DFT results

tetragonal Ra2GeO4 [No. 139] / HSE06 / length of lattice vector a 4.055 Å / unit-cell parameter c 13.49 Å / theoretical density 8.817 g cm⁻³ / average distance from each atom to its closest neighbor 2.167 Å / shortest interatomic distance 1.844 Å
tetragonal dicobalt boride [No. 140], Sb_Co center, substituted fraction x = 1/16 / r²SCAN / length of lattice vector a 5.020 Å / unit-cell parameter c 4.266 Å / ⟨d_NN⟩ (dopant site, 15-fold coordination) 2.556 Å / atomic volume change ΔΩ/Ω_0 4.151 %
monoclinic Co3Cu2 [No. 8] / r²SCAN / length of lattice vector a 9.293 Å / unit cell dimension b 2.480 Å / unit-cell parameter c 9.653 Å
A15 V3Ir / r²SCAN / length of lattice vector a 4.756 Å [expt.: a = 4.788 Å (A15)]
MoIr3 [P63/mmc], Mn substituting for Mo, 1 in 6 / PBEsol / length of lattice vector a 5.467 Å / unit-cell parameter c 4.365 Å / ⟨d_NN⟩ (dopant site, 12-fold coordination) 2.717 Å / atomic volume change ΔΩ/Ω_0 -0.602 %
orthorhombic tin(II) sulfide [No. 62], Se_Sn center, substituted fraction x = 1/16 / HSE06 / length of lattice vector a 11.33 Å / unit cell dimension b 3.840 Å / unit-cell parameter c 4.816 Å / ⟨d_NN⟩ (dopant site, 3-fold coordination) 2.473 Å / atomic volume change ΔΩ/Ω_0 3.364 %
monoclinic Ba3Sc2Bi4 [No. 12] / PBEsol / length of lattice vector a 15.22 Å / unit cell dimension b 4.929 Å / unit-cell parameter c 10.48 Å / theoretical density 6.602 g cm⁻³ / average distance from each atom to its closest neighbor 3.053 Å / conventional unit cell angle β 121.1 deg
rhombohedral Ti2AgAl3 [No. 166] / PBEsol / length of lattice vector a 5.181 Å / unit-cell parameter c 12.34 Å